Simulation summary

r²SCAN predicts that LaSc₂Co (space group P4/mmm) has a modulus of the scandium nuclear quadrupole coupling e²Qq/h of 1.89 MHz, a frequency of the uppermost Sc NQR line of 0.404 MHz, a V_zz at the Co nucleus of 0.55 ×10²¹ V/m², an EFG asymmetry (Co) of 0.00, a modulus of the cobalt nuclear quadrupole coupling e²Qq/h of 5.56 MHz and a frequency of the uppermost Co NQR line of 1.19 MHz. r²SCAN gives Mg₃Pt₅ (space group Cmmm) a formation energy from the elements of -0.77 eV atom⁻¹. HSE06 predicts that CsGa₃ (space group I4̄m2) has a calculated minimum direct band gap of 0.72 eV and a calculated SOC-corrected band gap of 0.45 eV. r²SCAN predicts that Zr2Fe3Cu (space group P63/mmc) has a Zr 4d projected DOS at the Fermi level (states/eV per Zr atom) of 0.85, a Fe 3d projected DOS at the Fermi level (states/eV per Fe atom) of 0.53 and a Cu 3d projected DOS at the Fermi level (states/eV per Cu atom) of 0.24.